Simulation summary

Mg2Ti2Ir2InAl [P-4m2], -1% biaxial strain in the (001) plane by GW (G₀W₀@PBEsol) → absorption edge at α = 10 μm⁻¹ 1.660 eV, reflectivity at 589 nm 56.23 %, refractive index at 589 nm 6.084, absorption index k at 589 nm 2.328, refractive index at 193 nm 1.467, absorption index k at 193 nm 2.460
F2H4K3Rb3 [No. 5] by DFT (PBEsol) → computed lowest direct bandgap 3.552 eV
B2 BaO by SevenNet-0 (machine-learned potential) → V/N 19 Å³ per atom
CoIr9Ru2 [No. 123], -1.2% biaxial strain in the (001) plane by DFT (PBEsol) (remark: doubtful) → net spin moment 0.1 μ_B/atom
AsPSnZn [No. 24], +3.6% uniaxial strain along [100] by hybrid DFT (HSE06) → lattice parameter along the a axis 5.961 Å, b-axis length 5.713 Å, unit-cell edge length c 11.44 Å, crystallographic density Dx 4.946 g/cm³, average nearest-neighbor distance ⟨dNN⟩ 2.467 Å, distance from phosphorus to the closest atom in its first coordination shell 2.418 Å
GeLa4Se2Te [No. 139], on the lattice of La4SnTeSe2 by DFT (PBEsol) → DOS within ~0.2 eV of EF 0.452 states/eV per atom
Al6IrPtRh4 [No. 123] by DFT (PBEsol) → DOS within ~0.4 eV of EF 0.312 states/eV per atom
Fe4IrTi5 [No. 123] by DFT (PBEsol) → softest optical mode frequency at q = 0 (negative if unstable) 61.23 cm-1